{"compound": "alpha-beryllia", "system": "Ca_i migration, path: the lowest for long-range travel within one plane, charge +2", "method": "hybrid DFT (HSE06)", "remark": "depends on the cell's size; not checked against measurements", "lowest principal value of the elastic dipole difference, saddle point minus orientation-averaged ground state (positive = expansive) [eV]": -9.2, "middle eigenvalue of ΔP = P_saddle − ⟨P_ground state⟩, with ⟨ ⟩ the average over orientations (positive for lattice expansion) [eV]": -7.2, "ΔP_max, largest principal elastic dipole of the transition state after subtracting the orientation-averaged ground-state dipole (positive for dilatation of the crystal) [eV]": 15.9}
{"compound": "c-boron arsenide", "system": "Sb_i migration, path: the lowest for long-range travel, charge +1", "method": "hybrid DFT (HSE06)", "remark": "not checked against measurements", "lowest principal value of the elastic dipole difference, saddle point minus orientation-averaged ground state (positive = expansive) [eV]": -14.5, "middle eigenvalue of ΔP = P_saddle − ⟨P_ground state⟩, with ⟨ ⟩ the average over orientations (positive for lattice expansion) [eV]": -10.3, "ΔP_max, largest principal elastic dipole of the transition state after subtracting the orientation-averaged ground-state dipole (positive for dilatation of the crystal) [eV]": 17.0}